First-principles data

Task: estimate the r²SCAN result for an O atom (bonded to 3 In and 1 Ga; 2.72 Å from the defect) at interstitial H (charge -1; as a hydroxyl; nearest metals Zn at 2.5 Å, Ga at 2.6 Å, Ga at 2.6 Å, Zn at 2.7 Å and In at 3.0 Å) in amorphous InGaZnO4 (remark: such values missed their lab check; a learned potential made the glass; it may ionize in a larger cell; metals trap two of the electrons, and in HSE06 such forms are almost never as stable as charge +1; includes a lasting rearrangement of the glass).
Answer: electric quadrupole coupling constant C_Q of the O-17 nucleus 1.56 MHz and electric-field-gradient (EFG) asymmetry η 0.10